Calculated properties

isolated neutral K–Ag diatomic system, lowest-energy electronic solution found, classical scattering integral over the repulsive part of the pair potential, energy as ECM
functional: scalar-relativistic CCSD(T)
remark: not checked against measurements
σMT(E = 100 eV): 4.10 Å²
σMT(E = 300 eV): 2.48 Å²
σMT(E = 1000 eV): 1.35 Å²
σMT(E = 3000 eV): 0.667 Å²

Si(100)-(2×1), with one Cl on each dimer atom, S atom (in O2S; bonded to 2 O, and to Si of the surface) of reacted SO2 (inserted into a surface Si-Si bond), coverage 0.85 per nm²
functional: PBEsol ΔSCF on r²SCAN+rVV10 geometries
remark: not checked against measurements; other products may be lower; less sure, as electrons probably drifted into a level that the hole pulls down
ΔEB(S 2p3/2) relative to S bound to 2 O in SO2(g): -3.81 eV

amorphous Ti42C17N41, non-spin-polarized DFT
functional: DFT-r2SCAN
remark: not checked against measurements; a learned potential made the glass; rough, from one cell
bulk modulus: 150 GPa

zircon-type HfO4Si, substitutional Al impurity at the Si site (Al_{Si}), charge +1, spin 1, about C2 symmetry, nucleus: Si with 4 O at 1.62 to 1.63 Å, 3.27 Å from the atom with the most spin, mean of 2 alike
functional: DD-PBE0 on HSE06 geometries
remark: a lower, rearranged state exists
Voronoi spin population of the atom: -0.002 electrons

amorphous Ga2O3, O atom (bonded to 3 Ga at 1.87 to 1.88 Å), pristine, quenched model 4
functional: LAK on r²SCAN geometries
remark: such values missed their lab check; a learned potential made the glass
nuclear quadrupole coupling constant C_Q of ¹⁷O: 5.83 MHz

Ge_2Si≡Ge• defect near the interface of SiO2 on unstrained Si0.25Ge0.75(001), 0.5 Å into the Si0.25Ge0.75 from interface 2, total charge 0, reaction: Ge• + H2 → Ge-H + H
functional: r²SCAN+rVV10
remark: one path at one site in one model; the released atom ends up bonded, not free; the same calculation in HSE06 missed its lab check
activation energy of the reverse reaction: 0.91 eV

bare Cu(111) surface, reaction HfCp(NMe2)3 → C11H22HfN3* + H* (by C-H scission; HfCp(NMe2)3 = (cyclopentadienyl)tris(dimethylamido)hafnium) at a full inhibitor layer of 1,2,4-triazole (bound by triazole → C2H2N3* + ½ H2; 5.4 per nm²), less one molecule per cell,, lateral cell area: 1.48 nm²
functional: r²SCAN+rVV10
remark: not checked against measurements; the inhibitors move aside, over an unknown barrier
apparent activation energy relative to the separated reactants: -0.75 eV
Ea from the adsorbed state: 0.50 eV
transition-state energy difference between the inhibited and uninhibited surfaces (inhibited − uninhibited, each at its best site): -0.11 eV
ΔEr for forming the adsorbed products from the non-interacting reactants: -1.47 eV

a proton bound to O at the 180° domain wall on (010) in polar orthorhombic (Pca21) ZrO2, with the tetragonal pattern reversed and the polar layers in register, which is locally Pbca, charge +1, defect at (0.25, 0.75, 0.25) of the non-polar parent's cell, 3-fold O site, one defect per 54 Å² of wall
functional: HSE06 on r²SCAN+rVV10 geometries
remark: not checked against measurements; uncorrected for its images' field, which can attract the wall
defect–domain-wall binding energy (positive = attractive): 0.021 eV
absolute difference in defect energy between the two domains: 0.001 eV

the gas-phase dissociative electron attachment e⁻ + SiHFClBr → SiHFCl⁻ + Br
functional: r²SCAN-D4//ωB97X-D3(BJ)
remark: not checked against measurements
0 K thermochemical threshold energy: 2.17 eV

the first transition state in the aqueous cleavage of the Si-O bond of Si(OSiH3)2(OH)-OSiH3 (a cluster model of SiO2) by HF2⁻ with NH4⁺, 3 further explicit waters, etchant at 1 mol/L, its parts already together, associative path; at this point: Si-F forms
functional: B3LYP-D4/C-PCM
Si–O distance to the leaving group: 1.690 angstrom
imaginary frequency (absolute value): 141 1/cm
incipient Si–F bond length: 2.245 angstrom
angle between the incoming and leaving groups at the reaction center: 179 °

non-crystalline In–Ga–Zn oxide with [In]:[Ga]:[Zn] = 5:1:6, O atom (neighbours In at 2.02 Å (which has 5 O), In at 2.19 Å (6 O), In at 2.20 Å (7 O); 2.93 Å from the defect) at an O vacancy (charge +2; the missing O was bonded to 1 In and 3 Zn; nearest metals Zn at 1.8 Å, Zn at 2.4 Å, Zn at 2.5 Å, Zn at 2.9 Å and In at 3.2 Å)
functional: r²SCAN ΔSCF
remark: not checked against measurements; a learned potential made the glass; without the cell's charged background, about 0.2 eV higher per unit of positive charge
oxygen 1s core-level binding energy minus its mean value in the film without defects: -0.91 eV

α-quartz SiO2 (P3221), Au on Si's site, charge +1, spin 1, about C1 symmetry, nucleus: O with 2 Si at 1.60 to 1.62 Å, 4.21 Å from the atom with the most spin
functional: DFT-HSE06
¹⁷O principal hyperfine coupling constant (smallest in magnitude): 3.47 MHz
intermediate-magnitude principal value of the ¹⁷O hyperfine tensor: 3.62 MHz
¹⁷O HFC principal value Aii (greatest in magnitude): -8.16 MHz
core correction A1c to the ¹⁷O Fermi-contact hyperfine coupling: 3.22 MHz